{"formula": "BiCu2O2(PO4)", "sg": "Pnma, orthorhombic", "case": "for T = 600 K", "xc": "r2SCAN", "median speed of heat-carrying phonons along the lowest-κ direction [km s⁻¹]": 1.5, "median relaxation time τ of the heat carriers in the most thermally resistive direction [ps]": 4.8}
{"formula": "BaTbAgTe3", "sg": "Cmcm, orthorhombic", "case": "for T = 300 K", "xc": "r2SCAN+rVV10", "median heat-carrier speed in the most thermally conductive direction [km s⁻¹]": 1.4, "median τph (heat carriers, highest-κ direction) [ps]": 13}
{"formula": "RbPt2S3", "sg": "R-3m", "case": "at 300 K", "xc": "r2SCAN", "median speed of heat-carrying phonons along the lowest-κ direction [km s⁻¹]": 1.1, "median relaxation time τ of the heat carriers in the most thermally resistive direction [ps]": 21}
{"formula": "ThOTe", "sg": "P4/nmm, tetragonal", "case": "for T = 300 K", "xc": "r2SCAN+rVV10", "median heat-carrier speed in the most thermally conductive direction [km s⁻¹]": 1.7, "median τph (heat carriers, highest-κ direction) [ps]": 10}
{"formula": "BaMnO2Se", "sg": "Cmcm", "case": "at 600 K", "xc": "r2SCAN", "median speed of heat-carrying phonons along the lowest-κ direction [km s⁻¹]": 1.5, "median relaxation time τ of the heat carriers in the most thermally resistive direction [ps]": 5.2}
{"formula": "InSbO4", "sg": "Cmmm, orthorhombic", "case": "for T = 300 K", "xc": "r2SCAN", "median speed of heat-carrying phonons along the lowest-κ direction [km s⁻¹]": 2.6, "median relaxation time τ of the heat carriers in the most thermally resistive direction [ps]": 12}
{"formula": "CeZnSbO", "sg": "P4/nmm, tetragonal", "case": "for T = 300 K", "xc": "r2SCAN", "median heat-carrier speed in the most thermally conductive direction [km s⁻¹]": 1.7, "median τph (heat carriers, highest-κ direction) [ps]": 5.5}
{"formula": "CoTeO4", "sg": "P2/m, monoclinic", "case": "for T = 300 K", "xc": "r2SCAN+U+rVV10", "median heat-carrier speed in the most thermally conductive direction [km s⁻¹]": 4.2, "median τph (heat carriers, highest-κ direction) [ps]": 8.6}
{"formula": "KCr3Se3", "sg": "P63/m, hexagonal", "case": "for T = 300 K", "xc": "r2SCAN", "median speed of heat-carrying phonons along the lowest-κ direction [km s⁻¹]": 1.1, "median relaxation time τ of the heat carriers in the most thermally resistive direction [ps]": 16}
{"formula": "Pa2N3Cl", "sg": "C2/m, monoclinic", "case": "for T = 600 K", "xc": "r2SCAN+rVV10", "median heat-carrier speed in the most thermally conductive direction [km s⁻¹]": 2.1, "median τph (heat carriers, highest-κ direction) [ps]": 3.6}
{"formula": "Y2HfO5", "sg": "Pnma, orthorhombic", "case": "for T = 600 K", "xc": "r2SCAN", "median speed of heat-carrying phonons along the lowest-κ direction [km s⁻¹]": 2.2, "median relaxation time τ of the heat carriers in the most thermally resistive direction [ps]": 9.5}
{"formula": "emplectite (BiCuS2)", "case": "for T = 300 K", "xc": "r2SCAN+rVV10", "median heat-carrier speed in the most thermally conductive direction [km s⁻¹]": 1.3, "median τph (heat carriers, highest-κ direction) [ps]": 31}
{"formula": "MgB2C2", "sg": "Pnnm, orthorhombic", "case": "for T = 600 K", "xc": "r2SCAN", "median speed of heat-carrying phonons along the lowest-κ direction [km s⁻¹]": 4.0, "median relaxation time τ of the heat carriers in the most thermally resistive direction [ps]": 2.8}
{"formula": "K2SrCeSe4", "sg": "P2/m", "case": "at 600 K", "xc": "r2SCAN+rVV10", "median speed of heat-carrying phonons along the lowest-κ direction [km s⁻¹]": 0.98, "median relaxation time τ of the heat carriers in the most thermally resistive direction [ps]": 5.4}
{"formula": "MgAl2Se2S2", "sg": "R-3m, rhombohedral", "case": "for T = 300 K", "xc": "r2SCAN+rVV10", "median heat-carrier speed in the most thermally conductive direction [km s⁻¹]": 2.3, "median τph (heat carriers, highest-κ direction) [ps]": 19}
{"formula": "Mg2Co3O8", "sg": "P63mc, hexagonal", "case": "for T = 600 K", "xc": "r2SCAN+U", "median speed of heat-carrying phonons along the lowest-κ direction [km s⁻¹]": 2.7, "median relaxation time τ of the heat carriers in the most thermally resistive direction [ps]": 8.1}
{"formula": "BaZnBe2(BO3)2F2", "sg": "P-3, trigonal", "case": "for T = 600 K", "xc": "r2SCAN", "median speed of heat-carrying phonons along the lowest-κ direction [km s⁻¹]": 1.8, "median relaxation time τ of the heat carriers in the most thermally resistive direction [ps]": 3.1}
{"formula": "CsNiBr3", "sg": "P63/mmc, hexagonal", "case": "for T = 300 K", "xc": "r2SCAN+U+rVV10", "median heat-carrier speed in the most thermally conductive direction [km s⁻¹]": 1.5, "median τph (heat carriers, highest-κ direction) [ps]": 2.7}
{"formula": "CaYbH2Cl2", "sg": "P4mm", "case": "at 300 K", "xc": "r2SCAN", "median heat-carrier speed in the most thermally conductive direction [km s⁻¹]": 1.6, "median τph (heat carriers, highest-κ direction) [ps]": 6.4}
{"formula": "SrEr2O4", "sg": "Pnma, orthorhombic", "case": "for T = 300 K", "xc": "r2SCAN", "median heat-carrier speed in the most thermally conductive direction [km s⁻¹]": 2.1, "median τph (heat carriers, highest-κ direction) [ps]": 6.6}
{"formula": "dolomite-type BaTi(BO3)2", "case": "for T = 300 K", "xc": "r2SCAN", "median heat-carrier speed in the most thermally conductive direction [km s⁻¹]": 2.6, "median τph (heat carriers, highest-κ direction) [ps]": 0.66}
{"formula": "CaGa2Te4", "sg": "Cccm", "case": "at 300 K", "xc": "r2SCAN+rVV10", "median speed of heat-carrying phonons along the lowest-κ direction [km s⁻¹]": 1.4, "median relaxation time τ of the heat carriers in the most thermally resistive direction [ps]": 12}
{"formula": "KMnP", "sg": "P4/nmm", "case": "at 300 K", "xc": "r2SCAN", "median speed of heat-carrying phonons along the lowest-κ direction [km s⁻¹]": 1.2, "median relaxation time τ of the heat carriers in the most thermally resistive direction [ps]": 20}
{"formula": "Nd2O2(CN2)", "sg": "P-3m1, trigonal", "case": "for T = 300 K", "xc": "r2SCAN", "median heat-carrier speed in the most thermally conductive direction [km s⁻¹]": 2.2, "median τph (heat carriers, highest-κ direction) [ps]": 10}